VB in Pnma by r²SCAN -> lattice constant a 5.648 Å, lattice constant b 2.966 Å, lattice constant c 4.295 Å